First-principles data

Task: estimate the r2SCAN+rVV10 result for the etch step F2(g) → F (on a further Ge) + F (on the site's own Ge), with none of the surface's bonds parted, though Ge-Ge is stretched to 3.0 Å (the first reaction of F2 near the Ge-Ge back bond of (*Ge)2GeF2; once the site has reacted with 1 HF) on Ge(100)-(2×1), with one H on each dimer atom (1.28 nm² cell) (remark: its k-points omit Γ, so the gap may be too wide).
Answer: highest occupied level of the slab (before the step, relative to vacuum) -5.26 eV and lowest unoccupied level of the slab (before the step, relative to vacuum) -3.79 eV

Q: What does transition-state theory on RPBE with r2SCAN+rVV10's prefactor give for a single Co adatom on Cu(110) (remark: the same calculation in r2SCAN+rVV10 missed its lab check on barriers; the adatom is metastable, as it's lower once it enters or rearranges the surface; the prefactor is assumed, and may be tenfold off)?
A: The rate per path of hopping in the easiest direction (25 °C) is 1.7e+07 s⁻¹, the rate per path of hopping in the easiest direction (100 °C) is 2e+08 s⁻¹, the rate per path of hopping in the easiest direction (250 °C) is 3.5e+09 s⁻¹ and the rate per path of hopping in the easiest direction (400 °C) is 1.7e+10 s⁻¹.

Task: estimate the PBEsol ΔSCF on r2SCAN+rVV10 geometries result for a surface N atom (bonded to 3 Ti, and to Ti of the adsorbate; 0.1 Å above the adsorbate-free surface's top heavy atom) beside the adsorbed product of the step N-H* + Ti(OiPr)4 → N-Ti(OiPr)3* + iPrOH on (111)-oriented TiN with one NH on every N site of the next growth layer (coverage 1.08 per nm²) (remark: its lab check passed, but had no case like this; an idealized termination; the product may have lower forms; the hole is probably overscreened in this small cell).
Answer: core-level N 1s binding energy (from the Fermi level, calibrated to one measured line) 396.45 eV and core-level N 1s binding-energy shift (relative to the substrate's own line) -0.98 eV

Task: estimate the ωB97X-D3(BJ) result for the transition state of the gas-phase ligand exchange WH2Cp2 + BCl3 → WHCp2Cl + BHCl2 (singlet path).
Answer: W-H distance (breaking bond) 2.30 Å, W-H Mayer bond order (breaking bond) 0.19, B-Cl distance (breaking bond) 1.90 Å, B-Cl Mayer bond order (breaking bond) 0.93, W-Cl distance (forming bond) 3.04 Å and W-Cl Mayer bond order (forming bond) 0.31

Task: estimate the PBEsol at r2SCAN's lattice result for F incorporated on the C sublattice complexed with a Si monovacancy in 4H-CSi (space group P63mc, No. 186) (4H polytype, charge -2, C1 but nearly Cs symmetry, atom: the defect's F, with 1 Si as neighbours).
Answer: single-atom (Einstein) wavenumber (stiffest axis, with all other atoms held) 578 cm-1

Task: estimate the LDA on r2SCAN+rVV10 geometries result for a free-standing ZrO2 slab (parent phase: monoclinic P21/c, orientation: (001), cation layers: 6) (2×1 cell, bare, doped with 1 Mg for Zr and 1 O vacancy per 54 Å² cell, dopants in the second cation layer) (remark: not checked against measurements).
Answer: solution energy (taking up rock-salt MgO and giving off monoclinic ZrO2) 0.982 eV per Mg and change on doping in the vacuum-level step (face near the dopants minus far face) -0.11 eV

Task: estimate the r2SCAN on HSE06 geometries result for La incorporated on the Zr sublattice complexed with Y incorporated on the Zr sublattice in O4SiZr (space group I41/amd, No. 141) (charge 0, spin 1, about C1 symmetry, nucleus: O with 1 Si at 1.65 Å and 2 Zr at 2.12 to 2.89 Å, with the most spin) (remark: the defect's images may have set the spin's place; in a test radical the isotropic part was over 25% off the all-electron value).
Answer: isotropic ¹⁷O hyperfine coupling a -38.7 MHz and axial ¹⁷O hyperfine coupling b (A∥ = a + 2b) -41.5 MHz

Task: estimate the rev-vdW-DF2//r2SCAN+rVV10 result for the reaction GeH4(g) → GeH3* + H* (dissociative adsorption; GeH3 goes to the N atom and H to the Al atom) at two bonded surface atoms (bare Al and bare N) on clean (11-20)-oriented AlN surface (1.07 nm² cell) (remark: not checked against measurements).
Answer: adsorption energy before reaction (negative if bound) -0.55 eV, reaction energy (from the separated reactants to the product) -1.07 eV and reaction energy (from the separated reactants to the product, at the best site found) -1.51 eV

Task: estimate the LC-ωPBE-D3(BJ)/SMD//B3LYP-D4 result for the wet chemical oxidation of the Ga-P bond in GaP (cluster model Ga(OH)2(H2O)-PH2) by aqueous H2O2 (6 further explicit waters, etchant at 1 mol/L, multistep oxidation) (remark: this method missed its lab check; the metal has fewer neighbors than in many solids, so may react far more easily than its film; the metal may hold too few waters; ωB97M-V's barriers on metals are below measured ones).
Answer: Gibbs energy barrier at 25 °C (largest rise from the reactants or any minimum reached first) 116.0 kJ/mol and log10 of the Eyring rate per bond in s⁻¹ (25 °C, 1 mol/L of etchant) -7.5

Task: estimate the HSE06 result for Sc on Hf's site next to Sr on Hf's site in HfO2 (space group Pca21) (in its lowest form at each charge) (remark: the pair may not be bound; its two charges lie on unlike sites or axes; not checked against measurements).
Answer: transition level above the valence band top at a hydrostatic volume change of -1.5% (-1/-3) 1.661 eV, transition level above the valence band top at a hydrostatic volume change of +1.5% (-1/-3) 1.609 eV, transition level above the valence band top at -2% biaxial strain in the (001) plane (-1/-3) 1.720 eV, transition level above the valence band top at +2% biaxial strain in the (001) plane (-1/-3) 1.540 eV, transition level above the valence band top at -1% strain under uniaxial stress along [100] (-1/-3) 1.610 eV and transition level above the valence band top at +1% strain under uniaxial stress along [100] (-1/-3) 1.652 eV

Task: estimate the r2SCAN+rVV10//rev-vdW-DF2 result for the reaction RhCp(CO)2* → RhCp(CO)* + CO* on Rh(211) precovered with 7.3 CO per nm² (1.78 nm² cell) (remark: the same calculation in rev-vdW-DF2 missed its lab check on clean surfaces' barriers; the slab's lower magnetic state isn't used).
Answer: activation barrier from the adsorbed reactant 0.16 eV, energy of the transition state relative to the gas-phase reactant -3.95 eV and energy of the transition state less that on the clean surface, both relative to the gas 1.24 eV

Q: What does rev-vdW-DF2 give for an ordered monolayer of the phosphonic acid C4H11O3P (R-PO(OH)2 → RPO3H* + H*, R = butyl, H* on a surface anion) on unmodified ZrO2(001) in the monoclinic phase (2.48 molecules per nm², 2 per cell) (remark: this kind of calculation missed its lab check; protons moved, so the layer isn't quite the equation's product; includes a rearrangement of the surface)?
A: The monolayer thickness (from the uncoated surface's top atom to the molecules', not counting H) is 4.4 Å.

Task: estimate the r²SCAN result for a N-on-B antisite complexed with O incorporated on the N sublattice in h-BN (at the measured lattice, charge +1, Cs symmetry, atom: the defect's O, with 2 B as neighbours).
Answer: on-site force constant (stiffest axis, with all other atoms held) 49.8 eV/Å², on-site force constant (middle axis, with all other atoms held) 26.5 eV/Å² and on-site force constant (softest axis, with all other atoms held) 9.37 eV/Å²

Q: What does HSE06 give for a Ga vacancy with added H near the interface of amorphous SiO2 on amorphous InGaZnO4 (model 2) (2.4 Å into the amorphous InGaZnO4 from interface 1) (remark: one site in one model; the defect moves or rebonds away from this site; includes a wider rearrangement of the stack; the carrier is trapped on other atoms nearby; its depth differs with its charge; not checked against measurements)?
A: The binding energy (positive if bound) relative to a free H atom (charge -2 before and after) is 4.59 eV.

Task: estimate the r2SCAN+rVV10//rev-vdW-DF2 result for the reaction Ir(acac)(CO)2* → Ir(CH3C(O)CC(CH3)O)(CO)2* + H* on Ir(211) precovered with 5.5 H per nm² (1.82 nm² cell, acac: acetylacetonate) (remark: the same calculation in rev-vdW-DF2 missed its lab check on clean surfaces' barriers; the barrier may be far too high, as the path may not begin at the reactant's lowest pose).
Answer: energy of the transition state relative to the gas-phase reactant -2.80 eV and energy of the transition state less that on the clean surface, both relative to the gas 1.20 eV

Task: estimate the DD-PBE0 on HSE06 geometries result for Zn incorporated on the In sublattice complexed with Zn incorporated on the In sublattice in bixbyite In2O3 (space group Ia-3, No. 206) (charge -1, spin 1/2, on the In site with 6 O at a mean 2.18 Å and the In site with 6 O at a mean 2.19 Å, about C1 symmetry, nucleus: In with 6 O at 2.14 to 2.21 Å, 3.97 Å from the atom with the most spin) (remark: this charge is never the stable one; the isotropic part lacks core polarization).
Answer: isotropic ¹¹⁵In hyperfine coupling a -43.2 MHz and axial ¹¹⁵In hyperfine coupling b (A∥ = a + 2b) 1.13 MHz

Task: estimate the LDA result for a bilayer of BiTeCl (Te-Bi-Cl from the bottom) in AbC BcA stacking (sites lettered from the bottom, anions in capitals) (remark: not checked against measurements).
Answer: valence band maximum relative to the vacuum above -6.905 eV and conduction band minimum relative to the vacuum above -5.820 eV

Q: What does rev-vdW-DF2 give for CH2C(CH2)N on the Hf/N-terminated (100) surface of HfN?
A: The net Bader charge on the adsorbate is -1.74 e, the work function change on adsorption (one adsorbate per 1.03 nm²) is 0.67 eV and the highest harmonic wavenumber of the adsorbate is 3000 cm-1.

Task: estimate the r²SCAN result for a Ga atom (neighbours O at 1.87, 1.88, 2.12 and 2.16 Å; H at 1.59 Å; nearest metal Zn at 3.00 Å; 1.59 Å from the defect) at an O vacancy holding one H (charge +1; as H on metal; the missing O was bonded to 1 In and 2 Ga; nearest metals Ga at 1.8 Å, In at 2.3 Å, Zn at 2.8 Å, Zn at 2.8 Å and Zn at 3.1 Å) in amorphous In-Ga-Zn oxide (In:Ga:Zn = 1:2:1) (remark: not checked against measurements; a learned potential made the glass; without the cell's charged background, about 0.2 eV higher per unit of positive charge; with the core hole its sign may differ).
Answer: initial-state Ga 1s binding-energy shift (relative to its element's mean in the defect-free film) 0.14 eV and initial-state Ga 1s binding-energy shift (relative to the same atom without the defect) 0.05 eV

Q: What does rev-vdW-DF2 give for the reaction Ti(N(CH3)2)2Cl2* + SiI3* → Ti(N(CH3)2)2Cl* + SiClI3* on Si-terminated C49-TiSi2(021) (axes a < c < b) (remark: this method puts whole depositions too far uphill; the surface itself rearranges; an adsorbate has partly split)?
A: The reaction energy (each species adsorbed separately) is 1.31 eV.

Q: What does r2SCAN+rVV10 give for P incorporated on the Se sublattice in rhombohedral Bi2Se3 (on the 6c site with 3 Bi neighbours at a mean 2.85 Å)?
A: The Bader charge of the P atom (defect charge +5) is 0.37 e and the Bader charge of the P atom (defect charge -1) is -0.67 e.

Q: What does DD-PBE0 on HSE06 geometries give for Au on Si's site next to Se on Si's site in diamond cubic Si (space group Fd-3m) (charge 0, spin 1/2, about Cs symmetry, nucleus: Si with 4 Si at 2.36 to 2.37 Å, 3.79 Å from the atom with the most spin, mean of 2 alike) (remark: sensitive to the k-mesh)?
A: The net spin on the atom (in its Voronoi cell) is 0.044 electrons.

Q: What does r2SCAN ΔSCF on r2SCAN+rVV10 geometries give for a surface Ti atom (bonded to 5 O, and to F of the adsorbate; 2.2 Å below the adsorbate-free surface's top heavy atom) beside reacted F2 (split into 2 × F (on Ti)) on chlorinated rutile TiO2(110), with 2.6 terminal Cl and 2.6 bridging Cl per nm² (coverage 0.87 per nm²) (remark: its lab check passed, but had no case like this; the substrate's Ti line converged slowly; other products may be lower; less sure for a transition metal in a compound)?
A: The initial-state part of the Ti 2p3/2 shift (relative to the substrate's own line) is 0.11 eV.

Q: What does r2SCAN with a full core hole give for an O atom (neighbours Zn at 1.88 Å (which has 4 O), Zn at 1.94 Å (4 O), Zn at 1.97 Å (4 O), Zn at 1.99 Å (4 O)) in amorphous indium-zinc oxide (1:3 In:Zn) (defect-free, quenched sample 6, 1 eV broadening, energy scale calibrated to ZnO's measured peak) (remark: such values missed their lab check; a learned potential made the glass)?
A: The onset of the O K-edge absorption (where the cross-section reaches 0.25 Mb) is 532.38 eV, the centroid of the O K-edge absorption (over 528 to 548 eV) is 538.61 eV, the peak energy of the O K-edge absorption (1st of 3 peaks) is 533.9 eV, the peak energy of the O K-edge absorption (2nd of 3 peaks) is 536.3 eV and the peak energy of the O K-edge absorption (3rd of 3 peaks) is 544.6 eV.

Task: estimate the r2SCAN+rVV10//rev-vdW-DF2 result for the reaction Al(CH3)2Cl2* + NiCl* → Al(CH3)Cl2* + Ni(CH3)Cl* on Al-terminated NiAl(100) (remark: the same calculation in rev-vdW-DF2 missed its lab check; the saddle is only one stage's, and another may be higher; DFT didn't follow the whole path).
Answer: activation barrier from the separately adsorbed reactants 0.26 eV

Q: What does HSE06 give for interstitial O near the SiO2/GaN(1-100) interface (0.5 Å into the amorphous SiO2 from interface 1, bonded to 2 Si at charge 0) (remark: one site in one model; shallow levels aren't counted; the defect moves or rebonds away from this site)?
A: The stable charge across the gap of GaN is 0.00 e.

Task: estimate the B3LYP-D4/C-PCM result for the third transition state in the aqueous cleavage of the Si-Si bond of Si(OSiH3)(SiH3)2-SiH3 (a cluster model of silicon under its native oxide) by HF2⁻ (3 further explicit waters, etchant at 1 mol/L, associative path; at this point: 2 H transfers).
Answer: Si-Si distance (bond to the leaving group) 4.084 Å and magnitude of the imaginary frequency 758 cm-1

Task: estimate the HSE06 result for Y incorporated on the Ge sublattice complexed with an interstitial H atom in α-quartz GeO2 (charge +1, spin 1/2, about C1 symmetry, nucleus: Y with 7 O at 2.01 to 3.03 Å, part of the defect, 3.03 Å from the atom with the most spin) (remark: a lower, rearranged state exists).
Answer: net spin on the atom (in its Voronoi cell) -0.002 electrons, net p spin on the atom (in its PAW sphere) -0.001 electrons and net d spin on the atom (in its PAW sphere) -0.002 electrons

Q: What does r²SCAN give for La incorporated on the Al sublattice in alpha-Al2O3 (space group R-3c, No. 167) (net spin 1 μB at charge +1 and 0 μB at charge 0) (remark: this method missed its lab check)?
A: The transition level above valence band (+1/0) is 0.30 eV and the transition level below conduction band (+1/0) is 6.85 eV.

Q: What does HSE06 on r2SCAN geometries give for SrTiO3 in the cubic Pm-3m structure with 6.25% of the Ti atoms replaced by Ta (1.0×10²¹ cm⁻³) (periodic array of neutral dopants, at the undoped r2SCAN lattice, no spin-orbit coupling) (remark: this method missed its lab check; forms that distort the whole host were lower)?
A: The calculated change in the band gap on doping (between the host-like band edges) is 0.090 eV.

Task: estimate the rev-vdW-DF2//r2SCAN+rVV10 result for the reaction Zr(hfac)2* + F* + Hhfac(g) → Zr(hfac)3* + HF(g) at a top Zr atom (originally bonded to 6 F; already out on the surface, 6.4 Å from its lattice site) on fluorinated monoclinic ZrO2(-111) surface at a F coverage of 18.0 nm⁻² (in a rebuilt form of the surface, 1.33 nm² cell) (remark: not checked against measurements; crowded by its periodic images; the surface has many rebuilt forms, and lower ones may exist; the surface is metastable, as it has a lower form).
Answer: reaction energy of the ligand's uptake 0.26 eV

Task: estimate the RPBE//rev-vdW-DF2 result for the surface reaction CoH(PF3)4_ad → Co(PF3)4_ad + H_ad on Si-terminated CoSi2(111) in the presence of 6.1 coadsorbed Co per nm² (1.49 nm² cell) (remark: the barrier may be far too high, as the path may not begin at the reactant's lowest pose; the program warned about an electronic state; only an estimate, as no saddle converged; it binds differently on the clean surface).
Answer: energy of the transition state less that on the clean surface, both relative to the gas 0.02 eV